* L21 Ni2FeGa(100) surface, a half-occupied layer of FeGa termination above 2 Ni: r2SCAN half the trace of the surface stress tensor (tensile positive) 2.2 N/m
* tetragonal Cu3Sn(112) surface [No. 139], Cu3Sn termination above Cu3Sn: r2SCAN half the trace of the surface stress tensor (tensile positive) 3.2 N/m
* CaNiGe [P4/nmm], (101) surface, ending in Ge over Ni: r2SCAN half the trace of the surface stress tensor (tensile positive) 0.2 N/m
* MgZr2Ag [P4mm], (100) surface, ending in half a plane of ZrAg over MgZr: r2SCAN half the trace of the surface stress tensor (tensile positive) 2.3 N/m